Simulation summary

Cl6 K1 Rb1 Ti1 (F-43m, #216), vanadium at the titanium position, 1 in every 4 substituted; HSE03; theoretical energy gap between occupied and unoccupied states 2.210 eV; total magnetic moment per cell 1 μ_B; max. atomic spin moment ms 1.015 μ_B
Bi1 Pt1 Y1 (F-43m, #216), silicon at the bismuth position, 1 in every 8 substituted; PBEsol; theoretical energy gap between occupied and unoccupied states 0.000 eV